Calculated properties

When C on N's site with added H near the interface of pseudomorphic Al0.25Ga0.75N on GaN(0001) (3.6 Å into the Al0.25Ga0.75N from interface 1, the Ga face, (0001), of GaN against Al0.25Ga0.75N) is calculated with HSE06 (remark: one site in one model; not checked against measurements), the binding energy (positive if bound) relative to interstitial H 5.0 Å into the Al0.25Ga0.75N (Fermi level at the VBM of GaN) is 0.32 eV, the binding energy (positive if bound) relative to interstitial H 5.0 Å into the Al0.25Ga0.75N (Fermi level at mid-gap of GaN) is 1.38 eV and the binding energy (positive if bound) relative to interstitial H 5.0 Å into the Al0.25Ga0.75N (Fermi level at the CBM of GaN) is 0.61 eV.
We ran HSE06 on an N vacancy plus H close to the interface between Al₂O₃ and the (0001) face of Al₀.₂₅Ga₀.₇₅N (1.5 Å deep in Al₀.₂₅Ga₀.₇₅N, interface 1, Ga-face (0001) Al₀.₂₅Ga₀.₇₅N/Al₂O₃) (remark: one site in one model; the defect moves or rebonds away from this site; includes a wider rearrangement of the stack; not checked against measurements) and found that its energy gained by moving H from an interstitial site 5.0 Å into Al₀.₂₅Ga₀.₇₅N to the bound site, EF at the conduction-band edge of Al₀.₂₅Ga₀.₇₅N is 1.24 eV.